r²SCAN+rVV10 predicts that bismuth incorporated on the tungsten sublattice in 2H-tungsten(IV) selenide (space group P6$_3$/mmc, no. 194) (remark: this charge state isn't settled) has a Bader charge of the Bi atom (defect charge +1) of 1.12 e, a Bader charge of the Bi atom (defect charge 0) of 1.06 e and a Bader charge of the Bi atom (defect charge -1) of 1.04 e.